| compound | space group | system | method | remark | result |
|---|---|---|---|---|---|
| Al5PAs2Sb2 | Imm2 | - | SevenNet-l3i5 (machine-learned potential) | - | lowest zone-centre optic mode frequency (negative when imaginary) 60.34 cm⁻¹ |
| VIr2RuO8 | Cmm2 | - | CHGNet 0.3.0 (machine-learned potential) | - | lowest zone-centre optic mode frequency (negative when imaginary) -28.82 cm⁻¹ |
| Al2Ga | I4/mmm | under 4 GPa | PET-OMat-S (machine-learned potential) | - | lowest zone-centre optic mode frequency (negative when imaginary) 72.33 cm⁻¹ |
| Zn2SSe | P-4m2 | +2.4% biaxial strain in the (110) plane, other dimensions held | Stillinger-Weber (force field) | - | lowest zone-centre optic mode frequency (negative when imaginary) 137.5 cm⁻¹ |
| CSi7 | Amm2 | - | DFT (r2SCAN) | - | lowest zone-centre optic mode frequency (negative when imaginary) 106.0 cm⁻¹ |
| Pt2Rh | P-3m1 | biaxially strained by +1.5% in the (0001) plane | DFT (PBE) | - | lowest zone-centre optic mode frequency (negative when imaginary) 77.37 cm⁻¹ |
| Hf2N2S | P-3m1 | - | DFT (PBE) | - | lowest zone-centre optic mode frequency (negative when imaginary) 117.2 cm⁻¹; orientationally averaged electronic relative permittivity εr,∞ 8.641; zero-frequency electronic refractive index (directional average) 2.940 |
| Zn3SiO5 | R3m | - | SevenNet-l3i5 (machine-learned potential) | - | lowest zone-centre optic mode frequency (negative when imaginary) -66.75 cm⁻¹ |
| Al3InAg2 | Fmm2 | - | MACE-MPA-0 (machine-learned potential) | - | lowest zone-centre optic mode frequency (negative when imaginary) 49.78 cm⁻¹ |
| Ru4GeSi3 | R3 | - | MACE-MPA-0 (machine-learned potential) | - | lowest zone-centre optic mode frequency (negative when imaginary) 119.0 cm⁻¹ |
| rock-salt scandium(III) nitride | - | +1.12% [110]/[001] shear strain | DFT (PBEsol) | - | lowest zone-centre optic mode frequency (negative when imaginary) 301.2 cm⁻¹ |
| Bi2PbBa2 | Cmc21 | - | PET-OMat-S (machine-learned potential) | - | lowest zone-centre optic mode frequency (negative when imaginary) 26.80 cm⁻¹ |
| Zn2Ag2Sr | I4/mmm | - | revPBE | doubtful: it relaxed to a cell whose proportions differ from the given one's by over 8% | lowest zone-centre optic mode frequency (negative when imaginary) 49.97 cm⁻¹ |
| CrI3 | - | sheet | DFT-LDA | - | lowest zone-centre optic mode frequency (negative when imaginary) 50.11 cm⁻¹ |
| 1T-stannic selenide | - | [1-100] axis strained by +1.5%, remaining dimensions unchanged | PBE+D3(BJ) | - | lowest zone-centre optic mode frequency (negative when imaginary) 122.8 cm⁻¹ |
| B2 RuAl | Pm-3m | +1.5% biaxial strain in the (001) plane | DFT (PBE) | - | lowest zone-centre optic mode frequency (negative when imaginary) 297.4 cm⁻¹ |